DFT results

| Formula | Space group | Case | Theory | Remark | Net magnetic moment [μB/atom] | experiment |
|---|---|---|---|---|---|---|
| TiCo | P4/mmm | on the lattice of TiIr | HSE06 | doubtful | 0.40 | - |
| LiCrO2 | C2/m | +1.5% biaxial strain in the (001) plane | SCAN | - | 0.00 | - |
| SrRuTeO₆ | No. 149 | - | PBEsol | - | 0.22 | - |
| Mg2VO3 | Immm | +2% uniaxial strain along [010] | r2SCAN | - | 0.00 | - |
| MgV₂O₅ | No. 63 | - | LDA+U | - | 0.25 | - |
| Y₂MnPt₉ | No. 139 | - | r2SCAN | not the ground state | 0.41 | - |
| FePt4Zn | P4/mmm | - | PBEsol | - | 0.60 | - |
| Mn₃Si | No. 225 | (001) in-plane biaxial strain of +1% | r²SCAN+SOC | - | 0.75 | - |
| Cu₂MnSiS₃Se | No. 8 | - | PBEsol | - | 0.62 | - |
| Rb₂Li₂RhO₄ | No. 12 | at the lattice parameters of K₂Li₂RhO₄ | PBEsol | - | 0.11 | - |
| ordered PbCuCrTe₀.₅S₂.₅ | No. 6 | - | HSE06 | - | 0.50 | - |
| Fe2CoB2 | Immm | at 15 GPa | N12 | - | 0.66 | - |
| V₄O₉ | No. 62 | +0.5% uniaxial strain parallel to [010] | HISS | - | 0.15 | - |
| LaMnSbO6 | P312 | +2% biaxial strain in the (0001) plane | r²SCAN+rVV10 | - | 0.33 | - |
| PtRuF₆ | No. 149 | - | optPBE-vdW | - | 0.00 | - |
| Ba₃HfMn₂O₉ | No. 164 | [0001]–[112̄0] shear strain: +4.5% | r2SCAN | - | 0.00 | - |
| CrAu₂ | No. 139 | +1.2% uniaxial strain parallel to [001] | LDA | - | 0.00 | - |
| CrSnS2 | R-3m | spins parallel | PBEsol+SOC | - | 0.73 | - |
| NiIn₂SnO₆ | No. 146 | - | r²SCAN+rVV10 | - | 0.20 | - |
| CrBiO₃ | No. 221 | - | vdW-DF | - | 0.00 | CrBiO3 (C2/c): saturation moment per atom 0.01 μB (in a saturating field, approximate weak net moment of antiferromagnet, below 120 K) |
| CuCoCl₃Br | No. 1 | - | HSE06 | doubtful | 0.00 | - |
| NpPd₂Si₂ | No. 139 | (110) in-plane biaxial strain of +1.2% | PBEsol+SOC | not the ground state | 0.66 | - |
| Ca₃NiVO₆ | No. 167 | - | HSE06 | doubtful: the run may have ended in a false, metastable or unconverged electronic or spin state | 0.09 | - |
| ZrNbMn₄ | No. 216 | AFM ↑↑↓↓ | PBEsol | - | 0.00 | - |